Computed values

Crystal & Symmetry & Case & Functional & Remark & Result \\
\hline
F-covered W(100) at a coverage of 2.5 F atoms/nm², starting from the clean surface & - & reaction HF(g) → F(surface) + 1/2 H2(g), surface unit cell of 0.80 nm² & RPBE//r2SCAN+rVV10 & r2SCAN+rVV10 missed its lab check; r2SCAN+rVV10's magnetism here may be an artefact & coverage-averaged reaction energy, 0 → this coverage -1.63 eV \\
clean anatase TiO$_{2}$(101) surface & - & F atom (bonded to C; one of 2 alike) of intact adsorbed CHF3, adsorbed at an areal density of 0.86/nm² & r2SCAN+rVV10 & - & bonded F–C distance 1.33 Å; height above the topmost non-hydrogen atom of the adsorbate-free surface 2.8 Å \\
amorphous-phase La$_{2}$O$_{3}$ & - & reaction La-O + HCl → La-Cl + H-O of one molecule with one La-O bond, at one 2.78 Å bond picked for a low transition state and for a low product, with the attacked La bonded to 7 O, and the leaving O to 4 La at angles of 83°, 103° and 163° to the bond & r2SCAN+rVV10 & a learned potential made the glass & calculated E$_{g}$ (Γ point, unreacted cell without the molecule) 3.61 eV \\
fluorinated monoclinic HfO2(-111), with 18.3 F per nm², then modified (O replaced by 2 F: 2.3 per nm²) & - & recoil ejection of HfF4 from the surface, kick along the outward normal to the group HfF4 as a whole with ligands that it shared with its neighbours, which has 3 Hf-F and 2 F-Hf bonds to the surface and whose Hf lies 1.52 Å below the highest atom, 1.31 nm² cell at 0 K & r2SCAN meta-GGA & - & mean Bader charge on the bonded Hf neighbors before the kick 2.73 e \\
V_As near the interface of coherently strained In$_{0.5}$Ga$_{0.5}$As on InP(001) & - & In$_{0.5}$Ga$_{0.5}$As side of interface 1, d = 6.6 Å, NN = 2 Ga + 2 In & r2SCAN meta-GGA & one site in one model; not converged with the cell's size; the same calculation in HSE06 missed its lab check & effective correlation energy U_eff at charge state 0 -0.06 eV; effective correlation energy U_eff at charge state -1 0.41 eV \\
α-cristobalite SiO$_{2}$(101) with a single-silanol density of 4.9 nm⁻² & - & band of the C-N stretch of N bonded to C and Mo (mixed with the Mo-N stretch of N bonded to C and Mo; the higher in wavenumber of 2 such; one mode per cell) at the reacting site after the step O-H* + Mo(NtBu)2(NMe2)2 → O-Mo(NtBu)2(NMe2)* + HNMe2, 1.6 nm² supercell & DFT (PBEsol) & not checked against measurements; the product may have lower forms; rough, from few k-points & total in-plane IR intensity per cell (both components added) 210 km/mol \\
amorphous indium gallium zinc oxide with an atomic ratio of In:Ga:Zn = 3:2:1 & - & 13 non-hydroxyl O atoms (those within 4 Å of the defect) at interstitial H (charge +1; as a hydroxyl; nearest metals In at 2.6 Å, In at 2.6 Å, Ga at 2.6 Å, Ga at 2.7 Å and In at 3.0 Å) & r2SCAN meta-GGA & not checked against measurements; a learned potential made the glass; without the cell's charged background, about 0.2 eV higher per unit of positive charge & average initial-state O 1s BE shift vs. the same atoms in the defect-free cell 0.18 eV \\
F/Si(100) at a coverage of 13.5 atoms/nm² (starting from the clean p(2×2) buckled-dimer surface) & - & one impact of a neutral 50 eV Ar atom, incident at 55° from the normal, on a line that passes 1.98 Å from F 1.0 Å above the top and 0.81 Å from F 0.9 Å above the top, slab at 0 K & RPBE on r2SCAN geometries & not checked against measurements; the slab is thin for this impact; one trajectory, not a mean & reaction energy for initial slab + free projectile → relaxed slab + outgoing species at rest 7.51 eV \\
monoclinic ZrO2 & P21/c & F on O's site next to N on O's site, charge -1, spin 1/2, on the O site with 4 Zr at a mean 2.21 Å and the O site with 3 Zr at a mean 2.09 Å, about C1 symmetry, nucleus: Zr with 6 O at 2.10 to 2.30 Å and 1 F at 2.18 Å, with the most spin & DD-PBE0 on HSE06 geometries & hardly checked against measurements for such a metal; much of the isotropic part may be the PAW potential's error; the isotropic part is numerically unsure by about 3 MHz; the orbital term is left out, and may be large; the isotropic part lacks core polarization & isotropic ⁹¹Zr HFCC 54.6 MHz \\
non-crystalline In-Ga oxide of metal composition In:Ga = 1:1 & - & O atom (bonded to 1 In and 2 Ga; 2.72 Å from the defect) at an O vacancy holding two H (charge 0; as two H on metals; the missing O was bonded to 2 In and 1 Ga; nearest metals Ga at 1.7 Å, In at 2.2 Å, In at 2.2 Å, In at 3.6 Å and Ga at 3.7 Å) & LAK on r2SCAN geometries & such values missed their lab check; a learned potential made the glass & ¹⁷O QCC (C_Q) 4.34 MHz \\
slab of GaN with Si$_{3}$N$_{4}$-covered polar faces & - & N atom (bonded to 2 H at 1.01 Å and 1 Si at 1.70 Å; bonded to the added H; 1.6 Å into the amorphous Si3N4 from the interface at the N face (000-1) of GaN) at interstitial H (charge +1; 1.9 Å into the amorphous Si3N4 from the interface at the N face (000-1) of GaN) in a stack & PBEsol ΔSCF on HSE06 geometries & atoms' shifts narrowly missed their lab check; one small model of the interface & N 1s binding energy shift with respect to the same atom without the defect 0.49 eV; initial-state N 1s binding energy shift relative to the same atom in the defect-free structure -0.16 eV; ΔE$_{B}$^final(N 1s), screening term only, vs. the same atom without the defect 0.65 eV \\
MgAl$_{2}$O$_{4}$ spinel & - & Zr replacing Mg ($\mathrm{Zr_{Mg}}$) & r2SCAN meta-GGA & - & Bader charge on Zr for defect charge state q = +2 2.61 e; Bader charge on Zr for defect charge state q = +1 2.13 e; Bader charge on Zr for defect charge state q = 0 1.59 e \\
wurtzite GaN with Sr on 8.33% of the cation sites and Sn on 8.33% of the cation sites & - & stress-free, one quasi-random Ga40Sr4Sn4N48 cell & r2SCAN+rVV10 & - & average Born dynamical charge of Ga transverse to the c axis 2.67 e; mean Z*$_{∥}$(Ga), parallel to c 2.78 e; average Born dynamical charge of Sr transverse to the c axis 2.29 e; mean Z*$_{∥}$(Sr), parallel to c 2.43 e; average Born dynamical charge of Sn transverse to the c axis 3.29 e; mean Z*$_{∥}$(Sn), parallel to c 3.59 e \\
transition state of the gas-phase abstraction Ti(CH3CH(CH3)O)4 + CH3 → Ti(CH3CH(CH2)O)(CH3CH(CH3)O)3 + CH4 & - & doublet PES & ωB97X-D3(BJ) & - & length of the C-H bond being cleaved 1.34 Å; Mayer bond order (MBO) of the C–H bond being broken 0.51; length of the forming C–H bond 1.36 Å; C–H Mayer bond order (forming bond) 0.54 \\
B-Nb$_{2}$O$_{5}$ & C2/c & In replacing Nb ($\mathrm{In_{Nb}}$) & r2SCAN with HSE06 band edges & the host's gap is unsure; the carriers probably lie mostly on the host's atoms & trap level E$_{t}$ − E$_{v}$ (0/2-) 1.32 eV; trap depth E$_{c}$ − E$_{t}$ (0/2-) 2.74 eV \\
unpassivated germanium (100) in the p(2×2) tilted-dimer structure & - & C atom (bonded to H, 2 C and Co; one of 5 alike) of intact adsorbed CoCp(CO)2, adsorbed at an areal density of 0.78/nm² & r2SCAN ΔSCF on r2SCAN+rVV10 geometries & not checked against measurements & initial-state part of the C 1s shift (relative to C bonded to H, 2 C and Co in gaseous CoCp(CO)2) 1.47 eV \\
Ga1 N1 & P6$_{3}$mc & ordered alloy formed by replacing 1 out of every 8 Ga atoms with B, B4 parent lattice, cell formula Ga$_{7}$BN$_{8}$, cell symmetry P3m1, total charge 0, tensile axis [0001], uniaxial stress conditions & RPBE & - & true stress in tension at 1% strain 3.34 GPa; true stress in tension at 2.5% strain 8.28 GPa; true stress in tension at 5% strain 15.7 GPa; true stress in tension at 6.2% strain 18.7 GPa; true stress in tension at 7.5% strain 21.2 GPa; true stress in tension at 8.1% strain 21.4 GPa \\
H$_{2}$PO$_{4}$⁻-induced splitting of the Si–N bond of the water-solvated silicon nitride cluster Si(NH$_{2}$)$_{2}$(OH)-N(SiH$_{3}$)$_{2}$ & - & 3 additional explicit H₂O, etchant at 1 mol L⁻¹, associative reaction path & B3LYP-D4/C-PCM & this method missed its lab check; ωB97M-V's Si-N barriers are far below those from measured etch rates & Gibbs free energy increase at 25 °C between the two points that define the ωB97M-V barrier 29.1 kJ/mol \\
MoO$_{2}$Cl$_{2}$* on Cl-precovered Mo(321), 7.2 Cl nm⁻² & - & 1.11 nm² surface supercell & r2SCAN+rVV10//rev-vdW-DF2 & a rough estimate, and no saddle & energy required to push the molecule through the adsorbed layer, relative to the gas 0.09 eV \\
single interstitial Rh atom in a-SiBCN:H with 8% H & - & defect charge +1, ensemble average over cells & r2SCAN meta-GGA & not checked against measurements; the glass is a bond-switching model; the guest binds to a flaw of the glass in some cells; charge or spin leaves the guest in some cells; an electronic state is unsure; a saddle is unconfirmed & migration barrier over 10 Å from the lowest-energy site 3.26 eV \\
H adatom on free-standing monolayer BiOCl & - & - & HSE06 hybrid DFT & the same atoms are lower as another defect; such values missed their lab check & trap level E$_{t}$ − E$_{v}$ (0/-) 1.83 eV; trap depth E$_{c}$ − E$_{t}$ (0/-) 1.94 eV; position of the 0/-1 defect transition level relative to E$_{vac}$ -6.35 eV \\
gas-phase proton-transfer reaction SiCl(CH$_{3}$)$_{3}$ + PH$_{3}$ → CH$_{3}$Si(CH$_{3}$)$_{2}$PH$_{2}$ + HCl & - & - & ωB97X-D3(BJ) & - & ΔS$_{r}$(T = 298 K, P = 1 bar) 5.1 J/(mol K); ΣZPE(products) − ΣZPE(reactants) -2.6 kJ/mol \\
reaction Rh(acac)(cod)* → Rh(cyclo[CH2CH2CHCHCH2CHCHCH])(acac)* + H* on Rh(211) precovered with 7.9 O per nm² & - & 1.78 nm² cell, acac: acetylacetonate, cod: 1,5-cyclooctadiene & harmonic transition-state theory on rev-vdW-DF2 & this method missed its lab check on clean surfaces' barriers; the barrier may be too high, as the path starts above the reactants' lowest state; the surface itself rearranges; any barrier to entering the layer is left out; may be too fast, as any rise to the separated fragments isn't counted & log10 of the reactive sticking coefficient at 300 °C, neglecting site blocking by the layer -1.8 \\
(10$\bar{1}$0) surface of AlN with one NH$_{2}$ group bound to each outermost aluminum atom and one hydrogen atom to each outermost nitrogen atom & - & Hf atom (bonded to 4 N, and to N of the surface) of intact adsorbed Hf(NMe2)4, adsorbed at an areal density of 1.08/nm² & r2SCAN on r2SCAN+rVV10 geometries & - & Q$_{Bader}$ of Hf (ground state) 2.36 e; net Bader charge of the core-ionized hafnium atom, core-hole charge included 2.35 e; increase in the adsorbate's Bader electron population with the core hole (an overestimate of the charge transfer) 0.13 \\
reactant complex of the gas-phase protolysis Co(EtCp)2 + HCOOH → Co(EtCp)(HCOO) + EtCpH & - & doublet; EtCpH: 1-ethylcyclopentadiene & r2SCAN-D4//ωB97X-D3(BJ) & not checked against measurements & enthalpy change from the free reactants at 298 K -27.4 kJ/mol \\
HfS$_{2}$:Br (space group P-3m1) with Br substituting 5.56% of S, [Br_S] = 1.7×10²¹ cm⁻³ & - & layered bulk, periodic dopants (q = 0), undoped r2SCAN+rVV10 cell, w/o SOC & LAK on r2SCAN+rVV10 geometries & not checked against measurements & relative band velocity at E$_{F}$ (doped/undoped, with the dopant-array band-folding correction) 0.95; Bloch spectral weight of the unfolded band at the Fermi level E$_{F}$ 95 %; contribution of bromine orbitals to the band on the Fermi surface (FS) 0.7 %; pre-doping band weight on the replaced atom at E$_{F}$ 1.4 % \\
oxidative addition reaction CoH(PF$_{3}$)$_{3}$ + SiH$_{2}$Cl$_{2}$ → CoH(SiH$_{2}$Cl)Cl(PF$_{3}$)$_{3}$ in the gas phase & - & - & PW6B95-D3(BJ)//ωB97X-D3(BJ) & the same calculation in ωB97M-V missed its lab check on activation energies & ΔH‡(298 K) relative to separated reactants on the singlet surface -11.0 kJ/mol \\
ZnEt2 adsorbed on β-Si3N4(0001) with 6.0 Cl and 6.0 NH per nm² & - & non-dissociative adsorption, θ = 0.67 nm⁻² & HSE06-D3//r2SCAN+rVV10 & not checked against measurements; at best metastable, as a reacted form is lower in r2SCAN+rVV10 & adsorption energy, negative when adsorption is favourable -0.48 eV \\
Si$_{2}$H$_{6}$* splitting into 2 SiH$_{3}$* on Si-terminated TaSi$_{2}$(10$\bar{1}$2) precovered with 7.9 Br per nm² & - & 1.53 nm² surface supercell & RPBE//rev-vdW-DF2 & not checked against measurements; the surface itself rearranges; it may split as it lands; an adsorbed state may be short-lived; the layer has a lower arrangement that the search missed; may include a further rebuilding of the surface & reaction energy at infinite separation of the adsorbed species 2.39 eV \\
diffusion of the pair of substitutional Mo and a vacancy on Ni sites in bulk CsCl-type NiAl & - & - & RPBE & not checked against measurements & activation barrier for migration 2.35 eV \\
8-formula-unit perovskite CaTiO$_{3}$ supercell with 1 K for Ca and 1 Nb for Ti & - & one special quasirandom structure, stress-free geometry, space group P1, pseudocubic a ≤ b ≤ c, mechanically clamped single domain at 0 K & DFT-LDA & the same calculation in r2SCAN+rVV10 missed its lab check; the perovskite cell's tilts and polarity may come from its cation order; the cell is polar, so this may be a frozen ferroelectric's response; r2SCAN+rVV10 overestimates undoped CaTiO3's permittivity & min. principal dielectric constant (static) 109; intermediate principal static dielectric constant 169; largest principal static dielectric constant 492 \\
Ru & P63/mmc & in tension along [2-1-13], other stresses relaxed & r2SCAN meta-GGA & past the first instability in r2SCAN & separation of the neighboring ruthenium atoms pulled apart most under tensile loading to 7.5% strain 2.826 Å; separation of the neighboring ruthenium atoms pulled apart most under tensile loading to 8.8% strain 2.860 Å; separation of the neighboring ruthenium atoms pulled apart most under tensile loading to 10% strain 2.895 Å; separation of the neighboring ruthenium atoms pulled apart most under tensile loading to 11.1% strain 2.927 Å; separation of the neighboring ruthenium atoms pulled apart most under tensile loading to 12.5% strain 2.971 Å; separation of the neighboring ruthenium atoms pulled apart most under tensile loading to 15% strain 3.058 Å \\